First-principles data

According to r²SCAN, a self-trapped electron in Cu2MgSiSeS3 (space group Cm) (remark: no self-trapped carrier was found) has a trapping energy of 0.00 eV. At the r2SCAN+rVV10 with HSE06 band edges level, substitutional lithium on the mercury site (Li_Hg) in ordered Hg0.25Cd0.75Cl2 (space group R-3m) (remark: further charges may be stable) shows an acceptor ionization energy (0/-) of 1.20 eV and a (0/-) acceptor level below the conduction band of 2.58 eV.